DFT results

r²SCAN+D3(BJ) predicts that Sn2Te3S (space group Fmm2) has a bulk modulus of 24 GPa.
DFT-PBEsol gives LaIrGe (space group P213) a bulk modulus of 114 GPa.
SevenNet-l3i5 (machine-learned potential) predicts that orthorhombic GdRhSi (space group Pnma) has a bulk modulus of 118 GPa.
PET-MAD-S 1.6 (machine-learned potential) gives tetragonal Y2NbVO8 (space group I-4m2) a bulk modulus of 132 GPa.